Calculated properties

tetragonal InY2MgO in P4/mmm
functional: PBEsol
remark: doubtful: the cell and its end members may not have kept one structure
energy of mixing from MgY3O and MgIn3O in the Pm-3m structure: -212.1 meV/atom